At the r²SCAN with HSE06 band edges level, Cl on O's site in kyanite-type Al2GeO5 [P-1] (site 2i at 0.05 0.29 0.06, in the growth that favours it most) shows a formation energy ΔEf with the Fermi level at the center of the bandgap of 2.62 eV.